With r²SCAN, we obtain for the (331) surface plane of Ti₂MoIr intermetallic (#225) a workfunction of 4.11 eV.
Calculations on the (201) surface plane of scandium carbide (Sc₄C₅) (#55) with r²SCAN yield a workfunction of 2.90 eV.
Calculations on the (001) surface of ZrMn4Si2 (P42/mnm) with r²SCAN yield a workfunction of 4.11 eV.
With r²SCAN, we obtain for the (112) surface plane of Pr₂Rh₂Cu intermetallic (#64) a workfunction of 3.44 eV.
With r²SCAN, we obtain for the (211) surface of Rh8Ir (I4/mmm) a workfunction of 4.70 eV.
With r²SCAN, we obtain for the (001) surface plane of Cr₂Mn₃Ga intermetallic (#123) a workfunction of 4.44 eV.
Calculations on the (312) surface plane of ZrMo₇ intermetallic (#123) with r²SCAN yield a workfunction of 3.87 eV.
With r²SCAN, we obtain for the (11-20) surface of Nb4Ru (R-3m) a workfunction of 4.43 eV.